eta-Cu2In [P63/mmc], at 6 GPa | PET-OMat-S (machine-learned potential) | volume 15 Å³ per atom